First-principles data

compound & space group & case & theory & remark & result \\
\hline
monoclinic Ni₃Se₄ & C2/m & with the lattice vectors of Pd₃Se₄ & SG4 & - & density of states N(E) averaged over approximately E_F ± 0.2 eV 0.723 states/eV per atom \\
tetragonal PdNiAu₆ & I4/mmm & - & MVS & - & density of states N(E) averaged over approximately E_F ± 0.2 eV 0.440 states/eV per atom \\
rhombohedral HfMo₃C₂N₂ & R3̄m & - & PBEsol & - & density of states N(E) averaged over approximately E_F ± 0.2 eV 0.707 states/eV per atom \\
TiRu2Ni3Al4 & P4mm & - & r2SCAN+rVV10 & - & density of states N(E) averaged over approximately E_F ± 0.2 eV 0.440 states/eV per atom \\
monoclinic Y₃Pd₂Zn₄ & C2/m & - & LDA & - & density of states N(E) averaged over approximately E_F ± 0.2 eV 0.688 states/eV per atom \\
Sc3Ru2Ga & P4/mmm & -2% biaxial strain in the (001) plane & TM & - & density of states N(E) averaged over approximately E_F ± 0.2 eV 0.476 states/eV per atom; strain energy 10.09 meV per atom; mean biaxial stress (tension positive) -4.595 GPa \\
monoclinic InSbSe₄ & C2/m & with the lattice vectors of RhSbSe₄ & HSE06 & - & density of states N(E) averaged over approximately E_F ± 0.2 eV 0.362 states/eV per atom \\
tetragonal CoRu₈ & I4/mmm & - & LDA & - & density of states N(E) averaged over approximately E_F ± 0.2 eV 1.108 states/eV per atom \\
WC-type RuB & - & under uniaxial strain of -1.6% in the [112̄0] direction & PBEsol & - & density of states N(E) averaged over approximately E_F ± 0.2 eV 0.262 states/eV per atom; average Fermi velocity 6.847 10⁵ m/s; strain energy 4.069 meV per atom; uniaxial normal stress (compression negative) -8.221 GPa \\
Ti3GaC & Pm-3m & - & LDA (VWN) & - & density of states N(E) averaged over approximately E_F ± 0.2 eV 0.634 states/eV per atom \\
monoclinic ordered Sr₀.₅Ca₀.₅P₂ & C2 & at p = 3 GPa & PBEsol & doubtful: the k-mesh, or the interpolation on it, may be too coarse & density of states N(E) averaged over approximately E_F ± 0.2 eV 0.255 states/eV per atom \\
orthorhombic CePt & Cmcm & - & PBEsol & - & density of states N(E) averaged over approximately E_F ± 0.2 eV 3.065 states/eV per atom; average Fermi velocity 1.268 10⁵ m/s; spin polarization near E_F 46.56 %; max. atomic spin moment m_s 0.343 μB \\
tetragonal WRh₂Al & P4/mmm & under biaxial strain of +1% in the (100) plane & SCAN & - & density of states N(E) averaged over approximately E_F ± 0.2 eV 0.254 states/eV per atom; average Fermi velocity 7.140 10⁵ m/s; mean biaxial stress (tension positive) 5.280 GPa \\
cubic KLaTa₂O₆ & Fm3̄m & - & r2SCAN & - & density of states N(E) averaged over approximately E_F ± 0.2 eV 0.289 states/eV per atom \\
monoclinic Hf₂WS₂Se₄ & Cm & - & r2SCAN-L & - & density of states N(E) averaged over approximately E_F ± 0.2 eV 0.499 states/eV per atom \\
cubic Hf₂Co₆C & Fm3̄m & moments aligned ferromagnetically & LDA & - & density of states N(E) averaged over approximately E_F ± 0.2 eV 0.700 states/eV per atom; spin polarization near E_F -12.04 %; max. atomic spin moment m_s 0.319 μB \\
CoNi2Ga & P4/mmm & -3% biaxial strain in the (001) plane & TM & - & density of states N(E) averaged over approximately E_F ± 0.2 eV 0.884 states/eV per atom; average Fermi velocity 2.311 10⁵ m/s; spin polarization near E_F -66.20 %; max. atomic spin moment m_s 1.247 μB; strain energy 11.48 meV per atom; mean biaxial stress (tension positive) -3.538 GPa \\
Ni5PbGe & P4/mmm & - & PBEsol & - & density of states N(E) averaged over approximately E_F ± 0.2 eV 0.248 states/eV per atom; G_VRH 62.69 GPa; Young's modulus E in the Hill approximation 167.6 GPa; elastic modulus C11 237.4 GPa; elastic modulus C12 136.1 GPa; elastic modulus C13 138.7 GPa \\
monoclinic ordered BaSi₀.₂₅Ge₀.₇₅ & Cm & under uniaxial strain of -1.6% in the [010] direction & rev-vdW-DF2 & - & density of states N(E) averaged over approximately E_F ± 0.2 eV 0.354 states/eV per atom \\
orthorhombic ordered Sb₂Se₀.₅Te₂.₅ & Imm2 & at p = 1.5 GPa & LDA & - & density of states N(E) averaged over approximately E_F ± 0.2 eV 0.636 states/eV per atom \\
orthorhombic ordered Hf₁.₅Ti₂.₅Zn & Amm2 & - & PBEsol & - & density of states N(E) averaged over approximately E_F ± 0.2 eV 1.187 states/eV per atom \\
tetragonal Sc₅OsPd₄ & P4/mmm & - & MS0 & - & density of states N(E) averaged over approximately E_F ± 0.2 eV 0.481 states/eV per atom \\
orthorhombic TiVCr₂N₄ & Pmmm & - & LDA & - & density of states N(E) averaged over approximately E_F ± 0.2 eV 0.586 states/eV per atom; spin polarization near E_F -1.79 %; max. atomic spin moment m_s 2.100 μB \\
cubic IrMn₇ & Fm3̄m & under uniaxial strain of -0.5% in the [001] direction & PBEsol & - & density of states N(E) averaged over approximately E_F ± 0.2 eV 1.513 states/eV per atom; max. atomic spin moment m_s 0.000 μB; strain energy 0.235 meV per atom; uniaxial normal stress (compression negative) -1.387 GPa \\